Simulation summary

Calculations on HfZr2TiO8 in P-42m (-0.75% uniaxial strain along [001]) with SevenNet-l3i5 (machine-learned potential) yield an energy relative to the unstrained cell of 0.544 meV/atom and a uniaxial stress, positive in tension of -2.086 GPa. Calculations on Fe3Co2 in C2/m (+2% biaxial strain in the (010) plane, other dimensions held) with PBE (remark: doubtful) yield an energy relative to the unstrained cell of 10.65 meV/atom. Calculations on monoclinic W$_{5}$Mo$_{2}$ in C2/m, no. 12 (biaxially strained by -0.8% in the (010) plane) with EAM (force field) yield an energy relative to the unstrained cell of 3.432 meV/atom and a mean in-plane stress, positive in tension of -4.396 GPa. With PET-MAD-S 1.6 (machine-learned potential), we obtain for rhombohedral HfNbCN in R3m, no. 160 (biaxially strained by +3% in the (0001) plane) an energy relative to the unstrained cell of 26.81 meV/atom and a mean in-plane stress, positive in tension of 12.17 GPa. With PET-OMat-S (machine-learned potential), we obtain for orthorhombic FeRhPtAl in Pmmm, no. 47 (+1% [010] uniaxial strain) an energy relative to the unstrained cell of 0.733 meV/atom and a uniaxial stress, positive in tension of 1.663 GPa. Calculations on LiTl2Bi3Se6 in C2/m (-1.5% biaxial strain in the (010) plane) with PBE yield an energy relative to the unstrained cell of 2.913 meV/atom and a mean in-plane stress, positive in tension of -1.055 GPa. Calculations on orthorhombic K$_{2}$Au$_{3}$ in Immm, no. 71 (biaxially strained by +1.2% in the (001) plane) with PET-MAD-S 1.6 (machine-learned potential) yield an energy relative to the unstrained cell of 2.865 meV/atom and a mean in-plane stress, positive in tension of 1.377 GPa. With PBE, we obtain for rhombohedral In$_{6}$AlSb$_{7}$ in R3, no. 146 (-3.6% (0001) biaxial strain, out-of-plane dimension fixed) an energy relative to the unstrained cell of 29.64 meV/atom and a mean in-plane stress, positive in tension of -4.031 GPa. Calculations on monoclinic ordered Si$_{1.5}$Ge$_{0.5}$C in Cm, no. 8 (biaxially strained by -0.75% in the (001) plane) with GFN1-xTB (tight binding) yield an energy relative to the unstrained cell of 1.376 meV/atom and a mean in-plane stress, positive in tension of -1.997 GPa. With PET-OMAD-S (machine-learned potential), we obtain for InGaSb2 in P3m1 (+3% uniaxial strain along [1-100]) an energy relative to the unstrained cell of 4.827 meV/atom and a uniaxial stress, positive in tension of 1.634 GPa. Calculations on tetragonal CdHfAs$_{2}$O$_{8}$ in I$\bar{4}$m2, no. 119 (biaxially strained by -1.6% in the (001) plane) with PBEsol yield an energy relative to the unstrained cell of 5.598 meV/atom and a mean in-plane stress, positive in tension of -4.388 GPa. Calculations on famatinite Ga$_{0.75}$Al$_{0.25}$As (ε = +3% along [100], all other strain components zero) with MACE-MPA-0 (machine-learned potential) yield an energy relative to the unstrained cell of 5.872 meV/atom and a uniaxial stress, positive in tension of 2.556 GPa.